First-principles data

## Bi2PV3C6, 2D slab
DFT-r2SCAN results
remark: doubtful: it includes the strain energy of another functional's geometry
E_mix (reference: BiVC2 and PVC2 sheets of the same type): -81.39 meV/atom